First-principles data

Q: What does Boltzmann equation in r2SCAN give for Cu2 Ga2 Se3 Te1 (space group C2, No. 5)?
A: The ratio of coherence conductivity κc to total lattice thermal conductivity κL at room temperature (BTE with the r2SCAN functional) is 1.52 %, the ratio of maximum to minimum directional lattice thermal conductivity at room temperature from the Boltzmann transport equation with the r2SCAN functional is 1.18, the lowest principal lattice thermal conductivity at room temperature from the phonon Boltzmann equation with r2SCAN force constants is 6.44 W/m-K, the r2SCAN BTE mode-averaged phonon linewidth normalized by frequency at room temperature is 1.71 % and the lattice thermal conductivity (κxx + κyy + κzz)/3 at room temperature in r2SCAN is 7.01 W/m-K.

Q: What does r2SCAN give for a (013) slab of As1 Cd1 Ge1 P1 (space group I212121, No. 24)?
A: The ionization energy is 5.05 eV.